Calculated properties

1. bare Cu(100), ordered monolayer of the phosphonic acid C8H19O3P (R-PO(OH)2 → RPO3H* + ½ H2, R = octyl), 3.94 molecules per nm², 1 per cell: optB88-vdW on rev-vdW-DF2 geometries (remark: not checked against measurements) reaction energy per molecule (from the uncoated surface and the gas, negative if favourable) -2.58 eV
2. bare TiN(100), ordered monolayer of the phosphonic acid C12H27O3P (R-PO(OH)2 → RPO3* + H2, R = dodecyl), 3.74 molecules per nm², 1 per cell: optB88-vdW on rev-vdW-DF2 geometries (remark: not checked against measurements) reaction energy per molecule (from the uncoated surface and the gas, negative if favourable) -4.26 eV
3. hydroxylated (0001) surface of α-Al$_2$O$_3$ with a bridging OH coverage of 15.3 per nm², ordered monolayer of the silanetriol C6H8O3Si (O-H* + R-Si(OH)3 → O-Si(OH)2R* + H2O, R = phenyl), molecular coverage 5.11 nm⁻², 2 per periodic cell: rev-vdW-DF2 (remark: not checked against measurements; the silanes aren't cross-linked) reaction energy per molecule (from the uncoated surface and the gas, negative if favourable) 0.31 eV, reaction energy per area (from the uncoated surface and the gas, negative if favourable) 1.6 eV/nm²
4. clean ruthenium (0001) surface, ordered monolayer of the phosphonic acid C12H27O3P (R-PO(OH)2 → RPO3* + H2, R = dodecyl), molecular coverage 3.17 nm⁻², 1 per periodic cell: optB88-vdW on rev-vdW-DF2 geometries (remark: not checked against measurements) reaction energy per molecule (from the uncoated surface and the gas, negative if favourable) -3.21 eV
5. (111) face of Si with one Si–H bond per top-layer atom, ordered monolayer of the alkene C14H25F3 (Si-H* + R-CH=CH2 → Si-CH2CH2R*, R = 12,12,12-trifluorododecyl), molecular coverage 3.13 nm⁻², 2 per periodic cell: optB88-vdW on rev-vdW-DF2 geometries (remark: not checked against measurements) reaction energy per molecule (from the uncoated surface and the gas, negative if favourable) -2.74 eV
6. H/Ge(100)-(2×1) (1 H on each dimer atom), ordered monolayer of the alkene C6H12 (Ge-H* + R-CH=CH2 → Ge-CH2CH2R*, R = butyl), molecular coverage 3.13 nm⁻², 1 per periodic cell: r2SCAN+rVV10 on rev-vdW-DF2 geometries (remark: not checked against measurements) reaction energy per molecule (from the uncoated surface and the gas, negative if favourable) -1.73 eV
7. clean cobalt (0001) surface, ordered monolayer of the amine C18H39N (R-NH2 → RNH2*, R = octadecyl), molecular coverage 3.81 nm⁻², 1 per periodic cell: BEEF-vdW on rev-vdW-DF2 geometries (remark: not checked against measurements) reaction energy per molecule (from the uncoated surface and the gas, negative if favourable) -1.18 eV, work function of the uncoated surface 5.13 eV
8. hydroxylated (0001) surface of α-quartz SiO$_2$ (geminal silanols, 9.7 OH/nm²), ordered monolayer of the silanetriol C10H7F17O3Si (O-H* + R-Si(OH)3 → O-Si(OH)2R* + H2O, R = 1H,1H,2H,2H-perfluorodecyl), molecular coverage 2.44 nm⁻², 1 per periodic cell: BEEF-vdW on rev-vdW-DF2 geometries (remark: not checked against measurements; the silanes aren't cross-linked) reaction energy per molecule (from the uncoated surface and the gas, negative if favourable) -0.94 eV